DFT results

1. bromine-doped 2H-WSe2 (P63/mmc) at a doping level of 5.0×10²⁰ atoms/cm³ (1.56% Se-site substitution), bulk layered structure, periodically repeated neutral impurities, r2SCAN+rVV10 lattice of the pure host, spin-orbit coupling not included: LAK on r2SCAN+rVV10 geometries (remark: not checked against measurements) Br character of the CBM 2.3 %, minority-spin CBM minus majority-spin CBM 0.038 eV